wurtzite AlN (P63mc), Fe on Al's site, charge +1, spin 2, about C3v symmetry, nucleus: Al with 4 N at 1.87 to 1.90 Å, 3.14 Å from the atom with the most spin, mean of 6 alike
functional: HSE
remark: the isotropic part lacks core polarization
isotropic ²⁷Al hyperfine coupling a: 4.13 MHz
axial ²⁷Al hyperfine coupling b (A∥ = a + 2b): 0.86 MHz